Computed values

At the r2SCAN+rVV10 level, the reaction O-SiH(NMe2)2* + MeOH → O-SiH(NMe2)(OMe)* + HNMe2 (co-reactant's ligand exchange; following O-H* + SiH(NMe2)3 → O-SiH(NMe2)2* + HNMe2; the grafted Si is bonded to one O of the surface) on (101) face of α-cristobalite (SiO2) bearing 4.9 single silanols (≡Si–OH) per square nanometre (1.63 nm² cell) shows a top of the slab's occupied states referenced to vacuum before the step of -5.45 eV, a vacuum-referenced LUMO level of the slab prior to the reaction of -1.02 eV, an E_HOMO − E_vac of the slab after the reaction step with any gaseous product removed of -5.67 eV and a lowest unoccupied eigenvalue of the final-state slab (E_vac = 0, any gas-phase product removed) of -1.05 eV.

According to r2SCAN+rVV10, the etch step (*N)2(*NH)Si(NH2) + HF(g) + H2O(g) → (*N)(*NH)SiF(NH2) + *NH + H2O(g) (HF breaking the Si-N back bond (to *N), with H2O as the proton's relay) on a-Si3N4 with 4.3 NH2/nm² and 4.3 NH/nm² (at the Si that starts bonded to N at 1.71, N at 1.71, N at 1.81 and N at 1.85 Å, whose 1.81 Å bond breaks, 1.16 nm² cell) (remark: one patch of a glass that a learned potential made; one site of one small amorphous model; the surface is metastable, as it has a lower form) has a highest occupied orbital energy of the initial slab on the absolute vacuum scale of -4.52 eV and an E_LUMO − E_vac of the slab before reaction of -0.78 eV.